Computed values

Ge (Fd-3m), ordered alloy with Bi on 1 of 16 Ge sites, neutral Ge15Bi cell of symmetry F-43m; r²SCAN; lattice constant a_avg expressed for the parent unit cell 5.795 angstrom
W (No. 229), ordered alloy with Cu substituting for 1 of 16 W atoms, neutral W15Cu cell of symmetry Pm-3m; GGA-PBEsol; lattice constant a_avg expressed for the parent unit cell 3.142 angstrom